First-principles data

bare Mo(110) versus amorphous SiO2 with 4.1 OH per nm², initial uptake of MoOCl4 after the inhibitor aniline (100 Pa; a layer with a one-molecule gap in each cell wherever it stays), precursor at 10 Pa by transition-state theory on rev-vdW-DF2//r2SCAN+rVV10 (no better than guessing on published processes) (remark: this method missed its lab check on sticking probabilities; first steps on ideal surfaces, not a film's selectivity; one patch of a glass that a learned potential made; the slab has a lower form; this approach missed its lab check on selectivity; uptake on Mo(110) may be too high) → orders of magnitude by which uptake on Mo(110) is faster than on SiO2 at 250 °C 2.3, orders of magnitude by which uptake on Mo(110) is faster than on SiO2 at 400 °C 2.9, orders of magnitude by which uptake on Mo(110) is faster than on SiO2 at 550 °C 3.2